{"compound": "Ruddlesden-Popper Ba₂ZrO₄", "space_group": "I4/mmm, #139", "system": "P = 9 GPa", "method": "SOGGA", "static dielectric constant": 33.0}
{"compound": "tetragonal KNaLiVSe₄", "space_group": "I4̄, #82", "method": "r2SCAN+D3(BJ)", "remark": "doubtful", "static dielectric constant": 10.3}